formula; space group; case; method; result
Cu13CrGe3S16; P-43n; -; r2SCAN; "ρ_calc 4.61 g/cc; formation energy ΔEcp relative to the most competing phases 1 meV atom⁻¹; atomization energy per atom 3.87 eV/atom; density of states at the Fermi level 0.30 per eV per atom"
Nb12Mn3Sn; Fm-3; -; r2SCAN; "ρ_calc 8.26 g/cc; formation energy ΔEcp relative to the most competing phases -2 meV atom⁻¹; atomization energy per atom 5.70 eV/atom; density of states at the Fermi level 0.48 per eV per atom"
ScRuSn2; I4/mmm; -; r2SCAN; "ρ_calc 7.69 g/cc; formation energy ΔEcp relative to the most competing phases 64 meV atom⁻¹; atomization energy per atom 4.64 eV/atom; density of states at the Fermi level 0.34 per eV per atom"
NiGeIrO6; P312; -; r2SCAN+U; ρ_calc 7.52 g/cc
MgMnN2; I-42d; -; r2SCAN; "ρ_calc 3.86 g/cc; formation energy ΔEcp relative to the most competing phases 253 meV atom⁻¹; atomization energy per atom 4.23 eV/atom; density of states at the Fermi level 0.35 per eV per atom"
SrCuIn5; I4mm; no spin; r2SCAN; "ρ_calc 6.69 g/cc; atomization energy per atom 2.78 eV/atom; density of states at the Fermi level 0.295 per eV per atom"
Ba3HfSe5; P-62m; -; r2SCAN; "ρ_calc 5.87 g/cc; formation energy ΔEcp relative to the most competing phases 243 meV atom⁻¹; atomization energy per atom 4.69 eV/atom; density of states at the Fermi level 0.06 per eV per atom"
ScInSe3; P2/c; -; r2SCAN+rVV10; "ρ_calc 5.30 g/cc; formation energy ΔEcp relative to the most competing phases 18 meV atom⁻¹; atomization energy per atom 4.30 eV/atom"